Computed values

HSE06 hybrid DFT predicts that hafnium at the aluminum position adjacent to carbon at the oxygen position in alpha-alumina (space group #167) (charge 0, spin 1/2, about C1 symmetry, nucleus: O with 3 Al at 1.84 to 1.99 Å and 1 Hf at 2.06 Å, 4.05 Å from the atom with the most spin) has a p-projected spin magnetization within the atom's PAW sphere of 0.020 electrons.

HSE06 hybrid DFT predicts that W on Hf's site next to a vacancy of Zr in HfZrO4 (space group Pc) (polar orthorhombic phase, Hf and Zr in alternate (001) planes, charge -1, spin 1/2, about C1 symmetry, nucleus: O with 2 Hf at 2.16 to 2.29 Å, 2 Zr at 2.18 to 2.27 Å and 1 O at 2.22 Å, 2.22 Å from the atom with the most spin) (remark: this charge is never the stable one) has a p-projected spin magnetization within the atom's PAW sphere of 0.141 electrons.